With PBEsol ΔSCF on HSE06 geometries, we obtain for a Si atom (bonded to 3 O at 1.63 to 1.64 Å and 1 Si at 2.32 Å; bonded to the added O; 0.3 Å into the Si from the interface) at a regular Si-Si bond with added O (charge 0; 1.5 Å into the Si from the interface) in a stack of atomistic model 3 of SiO2 on the (001) surface of silicon (remark: atoms' shifts narrowly missed their lab check; one small model of the interface; the frozen core made Si's shifts 12% too large in test molecules) a ΔBE(Si 2p) vs. the interior mean of defect-free Si of 2.41 eV, an initial-state Si 2p CLS vs. the mean line of the defect-free Si interior of 1.24 eV and a screening contribution to the Si 2p binding-energy shift with respect to the average inside the silicon without the defect of 1.17 eV.